Calculated properties

compound	space group	theory	calculated bandgap energy [eV]
In4SiGe3O14	R-3m	DFT (LDA)	1.4
Mg2SSe	P-4m2	HSE03	3.6
NaF2	C2/m, #12	DFT-HSE06	2.3
Mg2CuAu4	I4/mmm, #139	DFT-r2SCAN	0.0